Crystal, Space group, Method, Computed band gap [eV], lab value
tetragonal K2HgSnSe4, #121, r2SCAN+rVV10, 1.93, K2HgSnSe4 (tetragonal): band gap = 2.01 eV
orthorhombic ZnGeAsP, #24, DFT-HSE06, 1.64, -
hexagonal InGaO3, #194, HSE06+D3, 3.46, "InGaO3 (β-Ga2O3 type, C2/m): band gap = 3.3 eV (approximate)"
orthorhombic ZrMo2O8, #31, DFT-HSE06, 4.63, -